| crystal | system | method | remark | Eel(quartet) − Eel(doublet) [eV] |
|---|---|---|---|---|
| gaseous Fe(CO)3(SMe2)⁺ | doublet, cation of: tricarbonyl(dimethyl sulfide)iron | PBE0-D3(BJ)//ωB97X-D3(BJ) | a ground state's spin is unsure | 0.05 |